Calculated properties

zirconium nitride (ZrN) (space group Fm-3m), B in an interstitial position, kick-out geometry (lowest energy), B in the N site with the ejected N nearby, 1 N neighbours of B, host N moved off lattice positions, B source B2H6, by-product H2
functional: DFT (r2SCAN)
remark: not checked against measurements
heat of solution without zero-point correction: 3.65 eV
heat of solution with zero-point correction: 3.33 eV

OsAl (space group Pm-3m), Y on Os's site, rich limits set by the pure elements or spontaneous vacancies, ignoring other compounds
functional: RPBE on r2SCAN geometries
remark: not checked against measurements
Y impurity formation energy in the Os-rich limit, referenced to bulk Y: 1.35 eV
Y impurity formation energy in the Al-rich limit, referenced to bulk Y: 0.63 eV

iridium oxide (IrO2) (space group P4_2/mnm), Cl in an interstitial position, preferred site, Cl chemical potential from Cl2(g)
functional: RPBE on rescaled r2SCAN geometries
remark: not checked against measurements
heat of solution without zero-point correction: 6.20 eV
solution energy E_sol with r²SCAN ZPE: 6.25 eV

ruthenium silicide (RuSi) (space group Pm-3m), Ag incorporated on the Si sublattice, chemical-potential range limited by precipitation of the pure elements or by vacancies forming spontaneously, without other compounds as competing phases
functional: PBEsol on r2SCAN geometries
remark: not checked against measurements; may not be converged with the cell's size
Ag impurity formation energy in the Ru-rich limit, referenced to bulk Ag: 1.48 eV
Ag impurity formation energy in the Si-rich limit, referenced to bulk Ag: 2.40 eV